Computed values

- orthorhombic Zr4Si5Se (#63): DFT (r2SCAN) volume 17.7 Å³/atom
- orthorhombic Ca3CdO4 (#65): r²SCAN+rVV10 density 4.59 g/cm³, energy above competing phases 1 meV/atom, cohesive energy 5.22 eV/atom
- cubic SrInNb2O6 (#225): DFT (r2SCAN) volume 13.2 Å³/atom
- orthorhombic Ca27Po2S25 (#71): DFT (r2SCAN) magnetic moment 0.00 μB/atom
- Ga10Se13 (R3): hybrid DFT (HSE06) calculated band gap 2.47 eV
- B2 LuIr (Pm-3m): DFT (r2SCAN) spin polarisation of the current, negative for the minority spin 0.00 %, lowest plasma frequency of any direction 3.96 eV, highest plasma frequency of any direction 3.96 eV, resistivity times mean free path 19.8 10⁻¹⁶ Ω m², resistivity times mean free path, along the best axis 19.8 10⁻¹⁶ Ω m², resistivity times mean free path, along the worst axis 19.8 10⁻¹⁶ Ω m²
- orthorhombic Co2GaGe (#31): DFT (r2SCAN) density 8.21 g/cm³, energy above competing phases 126 meV/atom, cohesive energy 4.06 eV/atom, states at Fermi level 0.54 per eV per atom
- orthorhombic PdPtCdPb (#63), (151) surface plane: DFT (r2SCAN) surface energy 0.90 J/m2
- orthorhombic WO3 (#38): DFT-LDA calculated least direct gap 2.36 eV [measured: WO3 (P21/c): smallest direct gap = 3.5 eV (direct optical gap, photoelectrochemical)]
- orthorhombic NaAlGeO4 (#33), (010) surface plane: DFT (r2SCAN) ionization potential 5.70 eV
- monoclinic Fe5CoGe6 (#10), (101) surface plane: DFT (r2SCAN) work function 4.51 eV
- hexagonal CsLa2PS2 (#194), (0001) surface plane: r²SCAN+rVV10 semilocal electron affinity 0.21 eV, semilocal ionisation energy 1.63 eV
- La3Ni2Cu9 (Immm), (012) surface, no spin: DFT (r2SCAN) work function 3.40 eV
- rhombohedral InGaTe2 (#160): DFT (r2SCAN) volume 34.5 Å³/atom
- tetragonal MnTi3O8 (#115): hybrid DFT (HSE06) calculated least direct gap 1.94 eV, density 4.10 g/cm³, energy above competing phases 28 meV/atom
- cubic Pr3AlN (#221): r²SCAN+rVV10 density 6.05 g/cm³, energy above competing phases -50 meV/atom, states at Fermi level 0.36 per eV per atom
- trigonal Rb4Ag33 (#147): r²SCAN+rVV10 calculated band gap 0.00 eV
- trigonal BaSr2Mg2Cu2P4 (#147): the study of doping limits (r²SCAN, against HSE06's band edges) p-type doping limit above the valence-band top -0.89 eV, n-type doping limit below the conduction-band bottom 0.32 eV
- monoclinic MgIn2SiP4 (#7): r²SCAN+rVV10 bulk modulus 74 GPa
- Cu2CdGeSeS3 (Cm): DFT (r2SCAN) shear modulus 28 GPa, Young's modulus 75 GPa
- tetragonal LuB2C2 (#127): r²SCAN, harmonic lowest optical phonon at Γ (negative if imaginary) by r2SCAN 106 cm⁻¹, highest phonon at Γ without the LO shift by r2SCAN 1373 cm⁻¹, lowest phonon among the waves that double the cell (negative if imaginary) by r2SCAN 85 cm⁻¹, most imaginary phonon (negative, or 0 if there is none) by r2SCAN 0 cm⁻¹, top of the phonon spectrum by r2SCAN 1377 cm⁻¹, mean phonon frequency by r2SCAN 585 cm⁻¹
- orthorhombic CsRbCd2BrCl5 (#26), (100) surface plane: r²SCAN+rVV10 surface energy 0.31 J/m2
- tetragonal Nb4Pt4In3Ga (#121), (001) surface plane: r²SCAN+rVV10 (remark: may be polar) surface energy 2.36 J/m2
- Zr2IrAu3 (Amm2), (100) surface: DFT (r2SCAN) surface energy 1.39 J/m2